Computed values

Compound  Symmetry  Case  Functional  Result
ZrNi4P2  No. 136  -  PBEsol+DMFT at 600 K with a fixed double counting, paramagnetic  PM-state E_gap (DMFT) 0.0 eV; correlation-induced mass enhancement calculated with DMFT 1.3; Sommerfeld coefficient γ per formula unit from DMFT 19.5 mJ/(mol K²); largest equal-time local moment ⟨m_z²⟩^(1/2) from dynamical mean-field theory (DMFT) 1.00 μB; largest long-lived local moment along one axis in paramagnetic DMFT 0.1 μB
CuNi2O4  No. 227  double counting: fixed, kelvin: 600  PBEsol+DMFT at 600 K with a fixed double counting, paramagnetic  PM-state E_gap (DMFT) 0.0 eV; correlation-induced mass enhancement calculated with DMFT 2.3; Sommerfeld coefficient γ per formula unit from DMFT 28.5 mJ/(mol K²); largest long-lived local moment along one axis in paramagnetic DMFT 0.7 μB; largest equal-time local moment ⟨m_z²⟩^(1/2) from dynamical mean-field theory (DMFT) 1.41 μB
NiFeO(AsO4)  No. 15  double counting: following, kelvin: 600  PBEsol+DMFT at 600 K, paramagnetic  PM-state E_gap (DMFT) 3.4 eV; largest long-lived local moment along one axis in paramagnetic DMFT 4.7 μB; largest equal-time local moment ⟨m_z²⟩^(1/2) from dynamical mean-field theory (DMFT) 4.75 μB
Co5Ga3  No. 123  double counting: fixed, kelvin: 600  PBEsol+DMFT at 600 K with a fixed double counting, paramagnetic  PM-state E_gap (DMFT) 0.0 eV; correlation-induced mass enhancement calculated with DMFT 2.5; Sommerfeld coefficient γ per formula unit from DMFT 117.9 mJ/(mol K²); largest long-lived local moment along one axis in paramagnetic DMFT 0.8 μB; largest equal-time local moment ⟨m_z²⟩^(1/2) from dynamical mean-field theory (DMFT) 1.56 μB